DFT results

amorphous InGaZnO4 (cooled at 3 K/ps), In atom (bonded to 5 O at 2.10 to 2.35 Å), defect-free, quenched sample 7 by LAK on r²SCAN geometries (remark: such values missed their lab check, which had only other elements; a learned potential made the glass; the sign means little, as η is near 1) => C_Q(¹¹⁵In) 155 MHz